Computed values

Q: What does optB86b-vdW give for IrRuRh₄Ni₂Al₈ (Imm2) (remark: doubtful: it includes the strain energy of another functional's geometry)?
A: The ΔE<sub>mix</sub> vs. Amm2 RuRh<sub>2</sub>NiAl<sub>4</sub> and Amm2 IrRh<sub>2</sub>NiAl<sub>4</sub> is 2.180 meV/atom.